We ran hybrid DFT (HSE06) on a nearest-neighbor Lu_{Hf}–Nb_{Hf} pair in monoclinic hafnium oxide (charge -1, spin 1/2, about C1 symmetry, nucleus: O with 3 Hf at 2.11 to 2.27 Å and 1 Nb at 2.21 Å, 2.21 Å from the atom with the most spin) and found that its ¹⁷O Fermi contact term is 0.60 MHz, its electron–nuclear dipolar coupling constant T for ¹⁷O (A∥ = A_iso + 2T) is -3.27 MHz, its e²qQ/h for ¹⁷O is 1.11 MHz, its quadrupolar asymmetry parameter ηQ is 0.89, its integrated spin magnetization in the atom's Voronoi volume is 0.029 electrons and its p-orbital spin population in the atom's PAW sphere is 0.006 electrons. We ran DD-PBE0 on HSE06 geometries on La on Al's site next to Zr on Al's site in alpha-Al2O3 (R-3c) (charge 0, spin 1/2, about C3 symmetry, nucleus: O with 3 Al at 1.83 to 1.98 Å and 1 Zr at 2.08 Å, 2.08 Å from the atom with the most spin, mean of 3 alike) and found that its ¹⁷O Fermi contact term is 0.27 MHz, its electron–nuclear dipolar coupling constant T for ¹⁷O (A∥ = A_iso + 2T) is -2.74 MHz, its e²qQ/h for ¹⁷O is 2.70 MHz and its integrated spin magnetization in the atom's Voronoi volume is 0.033 electrons.